Computed values

DFT (PBEsol) gives the (110) facet of CaAgGe<sub>2</sub> (#62) (9.2-Å-thick slab) a work function of 4.05 eV.

DFT (PBEsol) predicts that a two-dimensional crystal of ReNb$_{3}$Se$_{8}$ has a work function of 5.33 eV.